DFT results

HSE06 on r2SCAN+rVV10 geometries gives Ge-doped wurtzite AlN with Ge on 6.25% of cation sites and charge-compensating vacancies on 2.08% of cation sites (zero stress, one Al<sub>44</sub>Ge<sub>3</sub>N<sub>48</sub> special quasirandom structure (SQS)) (remark: this method missed its lab check) a calculated energy band gap (counting any defect levels) of 3.96 eV.

B2GP-PLYP-D3(BJ)//ωB97X-D3(BJ) gives the gas-phase dissociative electron attachment e⁻ + GaMe2(OEt) → GaMe2 + OEt⁻ (remark: not checked against measurements) a 0 K thermochemical limit for the reaction of 2.52 eV.

rev-vdW-DF2 predicts that the reaction SiH2OC(CH3)(CHC(CH3)(O))* → SiHOC(CH3)(CHC(CH3)(O))* + H* on Co(0001) (remark: the barrier may be far too high, as the path may not begin at the reactant's lowest pose) has a silicon-hydrogen distance in the activated complex (bond being broken) of 2.02 Å, a rigid-slab imaginary frequency at the first-order saddle point, given as a positive number of 402 cm⁻¹, a q<sub>ads</sub>(TS), net Bader charge of -0.49 e and a zero-point energy correction to the forward activation energy of -0.01 eV.

CCSD(T)//ωB97X-D3(BJ) predicts that the gas-phase dissociation BMe(OH) → BMe + OH (remark: not checked against measurements) has a dissociation energy at 0 K of 5.05 eV.

scalar-relativistic MP2 predicts that an isolated neutral Pb–Bi atom pair (lowest-energy spin-unrestricted solution found) (remark: unlike r2SCAN's) has a number of spin-up minus spin-down electrons with the atoms 0.9 Å apart of 3.

r2SCAN+rVV10 gives one Na atom on free-standing monolayer 1T-PtSe2 with one Se vacancy in the upper face (at the transition state for passing through) a height above the mid-plane of the sheet of -1.85 Å, an atoms-in-molecules (AIM) charge on Na of 0.83 e, a local magnetic moment on the Na atom from Hirshfeld partitioning of 0.01 μB, a net magnetic moment (spin) of 1 μB, a d<sub>min</sub>(Na–Se) of 2.58 Å and a d<sub>min</sub>(Na–Pt) of 3.07 Å.

PBEsol ΔSCF on r2SCAN+rVV10 geometries gives an N atom (in F4H3MoN2; bonded to 2 H and N; donating an H bond to F) of the adsorbed product of the step N-MoF5* + N2H4 → N-MoF4(NHNH2)* + HF (earlier: MoF6 binds at N-H and loses F as HF) on β-Si<sub>3</sub>N<sub>4</sub>(0001) (6.0 NH<sub>2</sub>/nm², 6.0 NH/nm²) (surface coverage 0.67 nm⁻²) (remark: not checked against measurements; the product may have lower forms) a N 1s binding energy minus that of N bonded to 2 H and N in gaseous N<sub>2</sub>H<sub>4</sub> of -2.38 eV.

harmonic transition-state theory on RPBE//rev-vdW-DF2 predicts that the bond scission of adsorbed SiI<sub>2</sub>CH<sub>3</sub> that gives CH<sub>3</sub>* and SiI<sub>2</sub>* on Si-terminated MoSi<sub>2</sub>(112) with the tetragonal crystal structure (remark: a pose with a barely broken bond is lower; only an estimate, as no saddle converged) has a log10 k<sub>b</sub> (s⁻¹ per site, unit coverages) at 300 °C of 0.5.

r²SCAN gives an O atom (neighbours Ga at 1.93 Å (which has 4 O), Ga at 1.96 Å (4 O), Ga at 1.97 Å (4 O), Ga at 2.13 Å (5 O); 2.21 Å from the defect) at an O vacancy (charge +2; the missing O was bonded to 2 Ga and 1 Zn; nearest metals Ga at 1.8 Å, Zn at 2.0 Å, Ga at 2.1 Å, Ga at 3.3 Å and Ga at 3.7 Å) in amorphous InGaZnO4 of low density (5.53 g/cm³) (remark: such values missed their lab check; a learned potential made the glass) a ¹⁷O quadrupolar coupling constant C_Q of -1.77 MHz and a quadrupole asymmetry parameter η of 0.80.

r²SCAN gives an In atom (bonded to 5 O; to 6 O without the defect; 3.84 Å from the defect) at an O vacancy holding one H (charge -1; as H on metal; the missing O was bonded to 2 In and 1 Ga; nearest metals Ga at 1.5 Å, In at 1.7 Å, In at 2.3 Å, Ga at 3.8 Å and In at 3.9 Å) in a-InGaZnO (In:Ga:Zn = 2:1:1) (remark: such values missed their lab check, which had only other elements; a learned potential made the glass; metals trap two of the electrons, and in HSE06 such forms are almost never as stable as charge +1) a ¹¹⁵In quadrupole coupling C_Q (eQV_zz/h) of 270 MHz and a quadrupole asymmetry parameter η of 0.26.

DD-r2SCAN gives a Zr–vacancy defect pair (ZrHf–VO) in baddeleyite-type hafnia (O site with Hf coordination number 3 and average bond distance 2.08 Å, supercell moment 0 μB for charge +2, 1 μB for charge +1) (remark: such values missed their lab check) a classical (Franck-Condon) emission energy for radiative electron capture at charge +2 of 1.35 eV and a vertical excitation energy from the defect level to the CBM, initial charge state +1 of 3.84 eV.

HISS gives O_i defect in amorphous In-Ga-Zn oxide, cation ratio In:Ga:Zn = 2:3:1 (at a site where it rests at charge 0 as a peroxide ion, with O bonded to Ga at 1.95 Å, In at 2.11 Å, and O bonded to Ga at 2.09 Å, In at 2.17 Å, In at 2.27 Å, Fermi level at the conduction band minimum, against ½O2) (remark: a learned potential made the glass; not checked against measurements, and a related check on crystals missed; one site in one model) an E<sub>f</sub> (q = 0) of 0.92 eV and an E<sub>f</sub> (q = -2) of -2.28 eV.